r²SCAN+rVV10//rev-vdW-DF2 run on Mo(CO)4(ads) → Mo(CO)3(ads) + CO(ads) on Si-terminated t-MoSi2(112) (remark: this method puts whole depositions too far uphill) finished: reaction energy with each species adsorbed separately = -0.17 eV
RPBE-D3(0) on r²SCAN+rVV10 geometries run on one Br atom on free-standing monolayer h-BN with a four-atom hole (one N and its three neighbours) whose 6 rim atoms are replaced by O (remark: r2SCAN+rVV10 missed the one such barrier measured; partly strain, at r2SCAN+rVV10's lattice constant) finished: transition-state energy for permeation relative to the free atom = 1.68 eV, energy relative to ½ Br2 (at the transition state for passing through) = 2.80 eV, energy relative to an adatom on the pristine sheet (at the transition state for passing through) = 2.16 eV
HSE06 on r²SCAN geometries run on amorphous InGaZnO4, O atom (bonded to 2 In and 2 Ga; 2.99 Å from the defect) at an O vacancy holding two H (charge +2; as one H on metal and a hydroxyl; the missing O was bonded to 3 In and 1 Zn; nearest metals In at 2.0 Å, In at 2.3 Å, In at 2.4 Å, Zn at 2.4 Å and Zn at 3.0 Å) (remark: such values missed their lab check; a learned potential made the glass; the sign means little, as η is near 1) finished: electric quadrupole coupling constant C_Q of the O-17 nucleus = 2.20 MHz
ωB97M-V/SMD//B3LYP-D4 with no outer waters run on aqueous conversion of [ScF3(H2O)3] (octahedral, singlet) to [ScF3(H2O)4] (pentagonal bipyramidal, singlet), balanced by liquid water (remark: not checked against measurements) finished: standard-state Gibbs free energy change (25 °C) = 25.7 kJ mol⁻¹
DFT (r2SCAN) run on Si, interstitial iron atom (Fe_i), charge +1, 3 unpaired electrons (remark: rough, as its electronic state depends on the k-points) finished: interatomic separation r(Fe-Si) for the 3 Si atoms closest to Fe = 2.41 angstrom, spring constant along the Fe–Si axis for each of the 3 nearest Si atoms = 3.6 eV/Å², 4th shortest Fe–Si interatomic distance = 2.43 angstrom, spring constant along the line from iron to the 4th closest silicon atom = 4.0 eV/Å², Fe–Si distance (5th to 7th nearest Si atoms) = 2.69 angstrom, k_stretch(Fe–Si) for the 5th–7th nearest Si = 0.9 eV/Å²
ωB97M-V/C-PCM//B3LYP-D4 with no outer waters and a literature proton hydration energy run on dissociation of aqueous [CoCl(H2O)5]²⁺ into [CoCl(OH)(H2O)4]⁺ and H⁺ (remark: the same calculation in ωB97M-V/SMD missed its lab check; a closed shell was kept, though an open one is lower; a species may have a lower form) finished: pK_a at 25 °C = -8.6
RPBE//rev-vdW-DF2 run on the reaction MoO(N(CH3)2)* → MoO* + N(CH3)2* on Mo(110) (remark: this method puts whole depositions too far uphill) finished: reaction energy with each species adsorbed separately = 0.44 eV
r²SCAN+rVV10 run on α-quartz SiO2(0001) with 9.7 geminal silanols per nm², etch step (*O)2Si(OH)2 + HCl(g) → (*O)SiCl(OH)2 + *OH (HCl breaking the Si-O back bond), 1.44 nm² cell finished: atomic charge of the reacting O atom at the transition state from Bader analysis = -1.48 e, atomic charge of the reacting Si atom at the transition state from Bader analysis = 3.26 e, atomic charge of the reacting Cl atom at the transition state from Bader analysis = -0.77 e, atomic charge of the reacting H atom at the transition state from Bader analysis = 0.63 e
DFT (r2SCAN) run on Al incorporated on an interfacial Sc lattice site in a commensurate Al3Sc(111)/Ru(0001) heterostructure, one antisite atom per 0.87 nm², matched at 3:13 surface cells, rotated by 16.1°, Ru strained by 2.7% and 2.7% (remark: not checked against measurements; an idealized interface, with no sites tried inside the Ru; the conductor would break within itself first) finished: surface segregation energy of an antisite defect in bulk Al3Sc to the Al3Sc fracture surface, negative if bound = -0.89 eV
ωB97M-V//ωB97X-D3(BJ) run on the gas-phase dissociation WOF2 → WOF + F (remark: not checked against measurements) finished: BDE at 0 K = 6.20 eV
DFT (r2SCAN) run on a-InGaZnO (In:Ga:Zn = 3:1:1), O atom (bonded to 2 Ga and 1 Zn; 3.74 Å from the defect) at interstitial H (charge -1; as H on metal; nearest metals In at 1.9 Å, In at 2.0 Å, In at 2.7 Å, Zn at 2.9 Å and In at 3.2 Å) (remark: not checked against measurements; a learned potential made the glass; usually not the lowest form at this charge; includes a lasting rearrangement of the glass; without the cell's charged background, about 0.2 eV higher per unit of positive charge; with the core hole its sign may differ) finished: O 1s binding energy shift in the initial-state approximation, relative to the O mean in the pristine film = -0.07 eV, defect-induced initial-state shift in the O 1s binding energy of the same atom = -0.36 eV
r²SCAN+rVV10//rev-vdW-DF2 run on CH3CCHCCH3* → CH3CCHCCH2* + H* on Al/Ir-terminated IrAl(110) (remark: not checked against measurements) finished: reaction energy with each species adsorbed separately = 0.23 eV